With r²SCAN+rVV10, we obtain for a nanosheet of TiOBr (titanium oxybromide) (space group Pmmn) (1 layer) an E_vac − EF of 4.87 eV.